{"compound": "ordered Zn0.75Hg0.25S0.75Te0.125Se0.125", "space_group": "Imm2, #44", "system": "-1.6% isotropic strain within the (001) plane", "method": "PET-OMat-S (machine-learned potential)", "volume [Å³/atom]": 23}
{"compound": "Sc3Hf2TaIr6", "space_group": "Cmmm, #65", "method": "BEEF-vdW", "formation energy per atom [eV atom⁻¹]": -0.9}
{"compound": "Cd5ZnS3Se3", "space_group": "P3m1, #156", "system": "-2.25% isotropic strain within the (10-10) plane", "method": "Stillinger-Weber (force field)", "volume [Å³/atom]": 25}
{"compound": "V2Sn3Se10", "space_group": "P-3m1", "system": "at 4 GPa", "method": "PBEsol+DMFT", "maximum PM-phase persistent d-shell moment [μB]": 1.194, "highest instantaneous on-site magnetic moment of the d electrons [μB]": 2.076, "QP mass enhancement": 1.993}
{"compound": "Nb9AsO25", "space_group": "P4/n, #85", "system": "-1.5% uniaxial strain parallel to [110]", "method": "r²SCAN+rVV10", "directionally averaged hole effective mass (harmonic mean) [mₑ]": 4.018, "E_strain [meV atom⁻¹]": 2.078, "uniaxial stress (+ tensile, − compressive) [GPa]": -3.297}
{"compound": "Mn4Pt2CuAg", "space_group": "C222, #21", "method": "PBEsol", "net magnetic moment μ [Bohr magnetons per atom]": 0.0}
{"compound": "ScAuPd4", "space_group": "F-43m, #216", "method": "PET-OMat-S (machine-learned potential)", "remark": "without LO-TO splitting", "maximum zone-center phonon frequency (no LO-TO splitting) [cm-1]": 317}
{"compound": "Eu2PBr", "space_group": "R-3m", "system": "+2% uniaxial strain along [11-20], other dimensions held", "method": "r2SCAN", "net magnetic moment μ [Bohr magnetons per atom]": 3.5}
{"compound": "MgMoF6", "space_group": "P-31c, #163", "system": "-0.8% isotropic strain within the (0001) plane", "method": "HSE06", "maximum site-projected spin moment [μB]": 1.294, "E_strain [meV atom⁻¹]": 0.283, "mean in-plane normal stress in the tension-positive convention [GPa]": -0.430}
{"compound": "V5W2Cr", "space_group": "I4/mmm, #139", "system": "P = 6 GPa", "method": "rMS-RPBEl", "density of states within about 0.2 eV of the Fermi energy [states/eV per atom]": 1.091}
{"compound": "Ti2Ta2Ru2Co3Ni3", "space_group": "P1", "method": "MACE-MPA-0 (machine-learned potential)", "volume [Å³/atom]": 13}
{"compound": "beta-diniobium carbide", "space_group": "P-31m, #162", "system": "-3% uniaxial strain parallel to [11-20]", "method": "PET-OMAD-S (machine-learned potential)", "volume [Å³/atom]": 14}